PbCoGeO4 (space group P21), temperature: 300 by Boltzmann equation in r²SCAN+U → mean width of the phonons, as a share of their frequency, in r2SCAN+U at 300 K 4.2 %, share of the lattice thermal conductivity that is tunnelling between modes in r2SCAN+U at 300 K 34 %
BaInTeI (space group R3m) by r²SCAN+rVV10 → volume 43.3 Å³ per atom
AgTe (space group Pbca), temperature: 600, bands: hse06, carriers: electrons, doping: 19 by perturbation theory (r²SCAN) → electronic permittivity, as AMSET was given it 12.4
Lu4C3 (space group I-43d) by G0W0 from r²SCAN (with r²SCAN's spin-orbit coupling added) → theoretical least direct gap by G0W0 with spin-orbit coupling 1.11 eV, theoretical excess of the least direct gap over the band gap by G0W0 with spin-orbit coupling 0.00 eV
pyrochlore Y2Mn2O7 by r²SCAN+U → formation energy -2.91 eV per atom
InO(NO3) (space group P-1), carriers: electrons by HSE06 with spin-orbit coupling where it matters → electron effective mass 0.61 electron masses
ScNbN2 (space group C2/m), no spin by r2SCAN → formation energy -1.74 eV per atom
Ca2Tm5S8(110) slab (space group I4/mmm) by r2SCAN → surface energy 0.62 J/m²